| Formula | Symmetry | Case | Functional | Remark | Result | measured |
|---|---|---|---|---|---|---|
| TaMoCo6 | P4/mmm | - | LAK | - | density of states within about 0.2 eV of the Fermi level 0.778 states/eV per atom | - |
| SiC | P-6m2 | - | PBE+D2 | - | density of states within about 0.2 eV of the Fermi level 0.288 states/eV per atom; mean Fermi velocity 10.68 10⁵ m/s | - |
| CuInCr2Se6 | R3 | - | PBE | - | density of states within about 0.2 eV of the Fermi level 0.399 states/eV per atom; spin polarisation near the Fermi level 55.12 %; largest spin moment on one atom 2.581 μB | - |
| Ag5CuSn2 | Pmm2 | - | PBE+D3(BJ) | - | density of states within about 0.2 eV of the Fermi level 0.287 states/eV per atom | - |
| SiTa | I-4m2 | - | PBEsol | - | density of states within about 0.2 eV of the Fermi level 0.511 states/eV per atom | - |
| LaPbPI2 | P-6m2 | - | LDA | - | density of states within about 0.2 eV of the Fermi level 0.257 states/eV per atom | - |
| HfTaSe4 | - | 2D sheet, biaxial in-plane strain ε = +1.5% | PBE | - | density of states within about 0.2 eV of the Fermi level 0.399 states/eV per atom; energy relative to the unstrained cell 4.760 meV/atom; mean in-plane stress, positive in tension 1.262 N/m | - |
| Co2MnGe | Fm-3m | - | LDA (VWN) | - | density of states within about 0.2 eV of the Fermi level 0.344 states/eV per atom; mean Fermi velocity 4.787 10⁵ m/s; spin polarisation near the Fermi level 89.10 %; largest spin moment on one atom 2.957 μB | ordered moment 3.61 μB (for Mn, spin moment, neutron scattering) |
| zirconium disilicide | Fddd | lattice fixed to that of TiSi2 | PBEsol | - | density of states within about 0.2 eV of the Fermi level 0.316 states/eV per atom | - |
| Hg2PbP2 | Cmcm | - | PBEsol | doubtful | density of states within about 0.2 eV of the Fermi level 0.292 states/eV per atom | - |
| CuAuGe2 | Pmn21 | lattice fixed to that of IrAuGe2 | RPBE | - | density of states within about 0.2 eV of the Fermi level 0.383 states/eV per atom | - |
| In2PSb | P3m1 | - | LDA | - | density of states within about 0.2 eV of the Fermi level 0.062 states/eV per atom | - |
| RbCuVN2 | P-4m2 | - | PBEsol | - | density of states within about 0.2 eV of the Fermi level 0.406 states/eV per atom; spin polarisation near the Fermi level 44.91 %; largest spin moment on one atom 0.678 μB | - |
| MgAg4Cd2Sn | R-3m | under uniaxial strain of -1.5% in the [0001] direction, other dimensions fixed | TPSS | - | density of states within about 0.2 eV of the Fermi level 0.265 states/eV per atom | - |
| IrWO5 | I4mm | - | PBEsol | - | density of states within about 0.2 eV of the Fermi level 0.638 states/eV per atom | - |
| Co2Au2In3Al3 | Pm | -1.2% biaxial strain in the (001) plane | LDA | doubtful | density of states within about 0.2 eV of the Fermi level 0.352 states/eV per atom | - |
| TiTaS2Te2 | - | 2D sheet, biaxial in-plane strain ε = -1% | PBE | - | density of states within about 0.2 eV of the Fermi level 0.590 states/eV per atom | - |
| TiPtSi2 | Pmn21 | +1.5% (001) biaxial strain, out-of-plane dimension fixed | optB88-vdW | - | density of states within about 0.2 eV of the Fermi level 0.446 states/eV per atom | - |
| HfTiIr2Si4 | Pm | -3% uniaxial strain along [010] | SCAN | - | density of states within about 0.2 eV of the Fermi level 0.506 states/eV per atom | - |
| 211 MAX phase vanadium aluminium carbide | - | uniaxially strained by +1.2% along [11-20] | LDA | - | density of states within about 0.2 eV of the Fermi level 0.539 states/eV per atom; energy relative to the unstrained cell 1.596 meV/atom; uniaxial stress, positive in tension 3.832 GPa | - |
| TaNb4C5 | Amm2 | - | r2SCAN | - | density of states within about 0.2 eV of the Fermi level 0.797 states/eV per atom | - |
| W3Mo3B2P2 | Amm2 | +2% biaxial strain in the (001) plane, other dimensions held | LDA | - | density of states within about 0.2 eV of the Fermi level 0.555 states/eV per atom; energy relative to the unstrained cell 18.14 meV/atom; mean in-plane stress, positive in tension 11.42 GPa | - |
| WMo2C3 | P-6m2 | -2% uniaxial strain along [1-100] | PBEsol | - | density of states within about 0.2 eV of the Fermi level 0.196 states/eV per atom; energy relative to the unstrained cell 8.245 meV/atom; uniaxial stress, positive in tension -12.34 GPa | - |
| CdAl2Bi2 | Cmmm | - | r2SCAN | - | density of states within about 0.2 eV of the Fermi level 0.471 states/eV per atom | - |
| TaCoRe | P3m1 | - | SCAN | - | density of states within about 0.2 eV of the Fermi level 0.704 states/eV per atom; mean Fermi velocity 4.455 10⁵ m/s; spin polarisation near the Fermi level -37.04 %; largest spin moment on one atom 1.982 μB | - |
| elemental silicon-II | - | - | PBE | - | density of states within about 0.2 eV of the Fermi level 0.356 states/eV per atom; mean Fermi velocity 12.77 10⁵ m/s; Drude plasma energy (mean over directions) 10.55 eV; Drude plasma energy (in the basal plane) 10.46 eV; Drude plasma energy (along c) 10.74 eV; resistivity times mean free path, ρλ (mean over directions) 6.255 10⁻¹⁶ Ω m² | - |
| NbMo5 | Cmmm | - | r2SCAN | - | density of states within about 0.2 eV of the Fermi level 0.494 states/eV per atom | - |
| ZrRu3C | Pm-3m | - | PBE | - | density of states within about 0.2 eV of the Fermi level 0.311 states/eV per atom | - |
| TiCrAlC | P-3m1 | +2% isotropic strain within the (0001) plane | PBE | - | density of states within about 0.2 eV of the Fermi level 0.475 states/eV per atom; energy relative to the unstrained cell 10.15 meV/atom; mean in-plane stress, positive in tension 6.328 GPa | - |
| TaCrMoC3 | P3m1 | -2% isotropic strain within the (0001) plane | PBE | - | density of states within about 0.2 eV of the Fermi level 0.486 states/eV per atom; spin polarisation near the Fermi level 4.89 %; largest spin moment on one atom 1.437 μB; energy relative to the unstrained cell 13.05 meV/atom; mean in-plane stress, positive in tension -10.53 GPa | - |
| Cu3ZnO4 | Pm-3m | - | r2SCAN | - | density of states within about 0.2 eV of the Fermi level 0.567 states/eV per atom | - |
| TiAu2 | I4/mmm | - | PBEsol | - | density of states within about 0.2 eV of the Fermi level 0.607 states/eV per atom; mean Fermi velocity 2.050 10⁵ m/s; spin polarisation near the Fermi level 31.94 %; largest spin moment on one atom 0.227 μB; Drude plasma energy (mean over directions) 2.273 eV; Drude plasma energy (in the basal plane) 2.479 eV | - |